First-principles data

- Mn2(PO4)F (C2/c): r²SCAN, with a whole hole cross-section at the first peak of the P K edge with a whole hole 0.744 Mb, first peak of the P K edge with a whole hole 2152.65 eV, first inflection of the P K edge with a whole hole 2150.2 eV, tallest peak of the P K edge with a whole hole 2152.6 eV